Computed values

Within r²SCAN, the neutral point defect Oᵢ in tetragonal Ag₁₄InSn [P4/mmm] (32-atom cell, from the pure elements) is found to have a formation energy of -0.34 eV.
Within BEEF-vdW, a neutral Lu vacancy in LuScZrO5 [Cmc21] (32-atom cell, from the pure elements) (remark: doubtful: it includes the strain energy of another functional's geometry) is found to have a formation energy of 13.16 eV.
Within PBEsol, the neutral point defect V(N) (next to 2 Al) in monoclinic In₂Al₃N₅ [C2] (30-atom cell, from the pure elements) is found to have a formation energy of 3.35 eV.
Within HSE06, the neutral point defect V(Pt) (12-fold site) in tetragonal Sc₂Pt₃CuSi₄ [P4̄m2] (40-atom cell, from the pure elements) (remark: doubtful: it includes the strain energy of another functional's geometry) is found to have a formation energy of 2.99 eV.
The neutral point defect Cuᵢ in monoclinic ScCu₄Ga₃O₈ [P2/m] (32-atom cell, from the pure elements) was studied in r²SCAN, where its formation energy equals 3.61 eV.
A neutral Co vacancy in C15 ZrCo2 [Fd-3m] (24-atom cell, Co-rich) was studied in PET-OMat-S (machine-learned potential), where its formation energy equals 1.96 eV.
Within r²SCAN, the neutral point defect V(In) (site 1 of 4) in orthorhombic In₄Ga₂PAs₅ [Pmm2] (24-atom cell, from the pure elements) (remark: doubtful: it includes the strain energy of another functional's geometry) is found to have a formation energy of 3.88 eV.
Within PBEsol, the neutral point defect Ga(La) (8-fold site) in tetragonal La₃YGa₄ [P4/mmm] (32-atom cell, from the pure elements) is found to have a formation energy of 0.91 eV.